a-GaZnO (Ga:Zn = 1:5), Ga atom (neighbours O at 1.82, 1.83, 1.85 and 1.94 Å; nearest metal Zn at 2.99 Å; 3.6 Å from the defect) at interstitial H (charge +1; as a hydroxyl; nearest metals Zn at 2.6 Å, Zn at 2.7 Å, Zn at 2.8 Å, Zn at 3.0 Å and Zn at 3.0 Å) | DFT-r2SCAN (remark: not checked against measurements; a learned potential made the glass; includes a lasting rearrangement of the glass; without the cell's charged background, about 0.2 eV higher per unit of positive charge; with the core hole its sign may differ) | initial-state Ga 1s binding-energy shift (relative to its element's mean in the defect-free film) -0.18 eV | initial-state Ga 1s binding-energy shift (relative to the same atom without the defect) -0.30 eV
amorphous InGaZnO4 of low density (5.24 g/cm³), Ga atom (bonded to 4 O; 3.50 Å from the defect) at an O vacancy holding one H (charge -1; as H on metal; the missing O was bonded to 2 In and 1 Ga; nearest metals In at 1.6 Å, In at 2.0 Å, In at 2.9 Å, In at 3.5 Å and Ga at 3.5 Å) | DFT-r2SCAN (remark: not checked against measurements; a learned potential made the glass; metals trap two of the electrons, and in HSE06 such forms are almost never as stable as charge +1; without the cell's charged background, about 0.2 eV higher per unit of positive charge; with the core hole its sign may differ) | initial-state Ga 1s binding-energy shift (relative to its element's mean in the defect-free film) 0.12 eV | initial-state Ga 1s binding-energy shift (relative to the same atom without the defect) -0.23 eV
amorphous indium gallium zinc oxide with an atomic ratio of In:Ga:Zn = 2:1:2, Ga atom (bonded to 4 O; 3.70 Å from the defect) at interstitial H (charge -1; as H on metal; nearest metals Zn at 1.7 Å, In at 1.8 Å, In at 2.4 Å, In at 3.1 Å and Zn at 3.6 Å) | DFT-r2SCAN (remark: not checked against measurements; a learned potential made the glass; usually not the lowest form at this charge; without the cell's charged background, about 0.2 eV higher per unit of positive charge; with the core hole its sign may differ) | initial-state Ga 1s binding-energy shift (relative to its element's mean in the defect-free film) 0.39 eV | initial-state Ga 1s binding-energy shift (relative to the same atom without the defect) 0.13 eV
amorphous Ga-Zn oxide (Ga:Zn = 2:1), Ga atom (bonded to 4 O; 3.52 Å from the defect) at an O vacancy holding one H (charge +1; as H on metal; the missing O was bonded to 3 Ga; nearest metals Ga at 1.8 Å, Ga at 2.0 Å, Ga at 2.3 Å, Zn at 3.2 Å and Ga at 3.3 Å) | DFT-r2SCAN (remark: not checked against measurements; a learned potential made the glass; without the cell's charged background, about 0.2 eV higher per unit of positive charge; with the core hole its sign may differ) | initial-state Ga 1s binding-energy shift (relative to its element's mean in the defect-free film) 0.64 eV | initial-state Ga 1s binding-energy shift (relative to the same atom without the defect) 0.07 eV